V_O in a-In-Ga-Zn-O (In:Ga:Zn = 2:1:1), E_F at CBM, ½O2 as reference state, 171-atom structure no. 7 by HISS (remark: a learned potential made the glass; not checked against measurements; the highest saddle's energy is only estimated; corrected for the glass's own relaxation) => combined formation (lowest) and long-range migration energy, E_f + E_b, in the +2 charge state 3.84 eV
H interstitial in amorphous In-Zn-O (In:Zn = 1:2), E_F at CBM, ½H2 as reference state, 156-atom structure no. 5 by HSE06 hybrid DFT (remark: a learned potential made the glass; the activation energy is too high, to judge by measurements) => combined formation (lowest) and long-range migration energy, E_f + E_b, in the +1 charge state 0.02 eV
H interstitial in amorphous In-Ga-O (In:Ga = 1:5), E_F at CBM, ½H2 as reference state, 180-atom structure no. 7 by DD-PBE0 (remark: a learned potential made the glass; the activation energy is too high, to judge by measurements) => combined formation (lowest) and long-range migration energy, E_f + E_b, in the +1 charge state 1.33 eV
H interstitial in amorphous In-Ga-Zn-O (In:Ga:Zn = 2:1:3), E_F at CBM, ½H2 as reference state, 162-atom structure no. 1 by HSE06 (relaxed in HSE06) (remark: a learned potential made the glass; the activation energy is too high, to judge by measurements) => combined formation (lowest) and long-range migration energy, E_f + E_b, in the +1 charge state 0.13 eV
H interstitial in amorphous Ga-Zn-O (Ga:Zn = 2:1), E_F at CBM, ½H2 as reference state, 168-atom structure no. 3 by DD-PBE0 (remark: a learned potential made the glass; the activation energy is too high, to judge by measurements) => combined formation (lowest) and long-range migration energy, E_f + E_b, in the +1 charge state 1.53 eV
V_O in a-In-Ga-Zn-O (In:Ga:Zn = 3:1:1), E_F at CBM, ½O2 as reference state, 168-atom structure no. 2 by r2SCAN meta-GGA (remark: a learned potential made the glass; not checked against measurements) => combined formation (lowest) and long-range migration energy, E_f + E_b, in the +2 charge state 2.54 eV
vacant O site in amorphous In–Zn oxide (In:Zn = 1:1), E_F at CBM, ½O2 as reference state, 162-atom structure no. 7 by HISS (remark: a learned potential made the glass; not checked against measurements; corrected for the glass's own relaxation) => combined formation (lowest) and long-range migration energy, E_f + E_b, in the +2 charge state 3.82 eV
H interstitial in amorphous In-Ga-Zn-O (In:Ga:Zn = 1:1:2), mean over samples, Fermi level at the conduction band minimum, against ½H2 by HSE06 hybrid DFT (remark: a learned potential made the glass; the activation energy is too high, to judge by measurements) => combined formation (lowest) and long-range migration energy, E_f + E_b, in the +1 charge state 0.28 eV
vacant O site in low-density amorphous InGaZnO4 (mass density 4.75 g/cm³), E_F at CBM, ½O2 as reference state, 168-atom structure no. 7 by HISS (remark: a learned potential made the glass; not checked against measurements) => combined formation (lowest) and long-range migration energy, E_f + E_b, in the +2 charge state 5.35 eV
H interstitial in amorphous In-Ga-Zn-O (In:Ga:Zn = 2:2:1), E_F at CBM, ½H2 as reference state, 168-atom structure no. 5 by HISS (remark: a learned potential made the glass; the activation energy is too high, to judge by measurements) => combined formation (lowest) and long-range migration energy, E_f + E_b, in the +1 charge state 0.53 eV
V_O in a-In-Ga-Zn-O (In:Ga:Zn = 5:1:3), E_F at CBM, ½O2 as reference state, 168-atom structure no. 6 by r2SCAN meta-GGA (remark: a learned potential made the glass; not checked against measurements) => combined formation (lowest) and long-range migration energy, E_f + E_b, in the +2 charge state 2.51 eV
vacant O site in amorphous In–Zn oxide (In:Zn = 1:3), E_F at CBM, ½O2 as reference state, 153-atom structure no. 1 by r2SCAN meta-GGA (remark: a learned potential made the glass; not checked against measurements) => combined formation (lowest) and long-range migration energy, E_f + E_b, in the +2 charge state 2.84 eV
H interstitial in amorphous In-Ga-O (In:Ga = 1:1), E_F at CBM, ½H2 as reference state, 180-atom structure no. 8 by HSE06 hybrid DFT (remark: a learned potential made the glass; the activation energy is too high, to judge by measurements) => combined formation (lowest) and long-range migration energy, E_f + E_b, in the +1 charge state 0.50 eV
an O vacancy in amorphous Ga-Zn oxide (Ga:Zn = 5:1), 174-atom sample no. 6, Fermi level at the conduction band minimum, against ½O2 by DD-PBE0 (remark: a learned potential made the glass; not checked against measurements) => combined formation (lowest) and long-range migration energy, E_f + E_b, in the +2 charge state 6.65 eV
vacant O site in amorphous Ga–Zn oxide (Ga:Zn = 1:1), E_F at CBM, ½O2 as reference state, 162-atom structure no. 8 by DD-PBE0 (remark: a learned potential made the glass; not checked against measurements) => combined formation (lowest) and long-range migration energy, E_f + E_b, in the +2 charge state 6.15 eV
interstitial H in amorphous Ga-Zn oxide (Ga:Zn = 1:5), mean over samples, Fermi level at the conduction band minimum, against ½H2 by r2SCAN meta-GGA (remark: a learned potential made the glass; the activation energy is too high, to judge by measurements) => combined formation (lowest) and long-range migration energy, E_f + E_b, in the +1 charge state 0.18 eV